First-principles data

Crystal & Space group & Case & Method & Calculated band-gap energy [eV] \\
\hline
HCdOF & Pmn2$_{1}$, no. 31 & (010) slab, 11.0 Å thick film & HSE12s & 4.3 \\
BeH$_{2}$ & I$\bar{4}$2d, no. 122 & (110) slab, 13.9 Å thick film & mTASK & 8.1 \\